DFT results

crystal	space group	case	method	result
TiSi(100) surface	#65	10.9 Å film	SevenNet-l3i5 (machine-learned potential)	surface energy 1.4 J m⁻²
BaSrHfZrO6	#216	-	DFT (r2SCAN)	E_form -3.7 eV/atom